Simulation summary

| Compound | Symmetry | Theory | Highest magnetic moment on any atom [μB] | Saturation magnetization [T] | Energy advantage of parallel spin alignment over the best alternative arrangement [meV per magnetic atom] | experimental value |
|---|---|---|---|---|---|---|
| chromium(III) fluoride (CrF3) | Cmcm, orthorhombic | r2SCAN+U | 2.40 | 0.00 | -11 | CrF3 (R-3c): ordered moment 3 μB (for Cr, 4.2 K) |